Simulation summary

Within r²SCAN+rVV10, CrGa15Si8Te8 (C2) is found to have a maximum local moment m_max of 3.15 Bohr magnetons, a saturation magnetization of 0.00 T and an energy by which FM order is favored over the best competing order of -3 meV per magnetic atom.
Li5Hg2Sn intermetallic (I4/mmm) was studied in r²SCAN+rVV10, where its volume equals 17.6 Å3/atom.
Within r²SCAN+U, the gallium molybdenum fluoride GaMoF6 (R-3) (remark: the magnetic order is undecided) is found to have a net magnetic moment μ of 0.38 μB per atom.
Within an optimally tuned hybrid with spin-orbit coupling, ZrSeS2 (P21/m) is found to have a calculated electronic band gap of 1.37 eV.
Within optB86b-vdW, Y3C2 (P-3m1) is found to have a sliding energy barrier of 4.54 meV/Å^2 and a sliding barrier ΔE_slide (larger value if there are two inequivalent gaps) of 4.54 meV/Å^2.
Within r²SCAN+rVV10, the mercury cadmium selenide Hg3CdSe4 (I-42m) is found to have a volume of 28.9 Å3/atom.
BaPbSi2O6 (P21) was studied in a fit to the RPA's screening (on r²SCAN's bands), where its inverse screening length μ equals 1.33 Å⁻¹.
Within PBEsol, Sr2Ag3In intermetallic (Cm) is found to have a G-modulus of 16 GPa and a tensile modulus of 42 GPa.
Y(SeO3)F (P21/c) was studied in r²SCAN+rVV10, where its volume equals 13.2 Å3/atom.
ScAl31Sb16P16 (C2) was studied in HSEsol, where its calculated band gap in the presence of spin-orbit coupling equals 1.65 eV, its crystallographic density Dx equals 3.56 g/cm^3 and its energy above the convex hull of competing phases equals 60 meV/atom.
Within r²SCAN+D4, the (001) surface of AsSe2 (C2/m) is found to have a surface energy σ of 0.22 J m-2.
Within r²SCAN+rVV10, the zirconium telluride ZrTe (P-6m2) is found to have a bulk modulus B of 104 GPa.
CaAu5 intermetallic (F-43m) was studied in r2SCAN, where its bulk modulus B equals 114 GPa.
Within LDA, a neutral V_{C} center in uranium zirconium carbide UZrC2 (R-3m) (C-rich regime) is found to have a formation enthalpy of 1.47 eV.
Within r²SCAN+rVV10, the zirconium aluminum antimonide Zr10Al3Sb3 (P-62m) is found to have a ΔHf of -0.66 eV per atom.
chalcopyrite AgInS2 (I-42d) was studied in a fit to the RPA's screening (on r²SCAN's bands), where its inverse screening length μ equals 1.23 Å⁻¹.